Computed values

| Crystal | Case | Theory | Remark | Activation barrier from the separately adsorbed reactants [eV] |
|---|---|---|---|---|
| surface step MoO2I2* + Al* → MoO2I* + AlI* on the (321) face of molybdenum | - | rev-vdW-DF2 | this method missed its lab check | 0.46 |
| reaction Ru(CH2CHCH2)2(cod)* + O* → Ru(CH2CHCH2)2* + cyclo[CH(O)CH2CH2CHCHCH2CH2CH]* on Ru(0001) | cod: 1,5-cyclooctadiene | rev-vdW-DF2 | this method missed its lab check; only an estimate, as no saddle converged | 2.06 |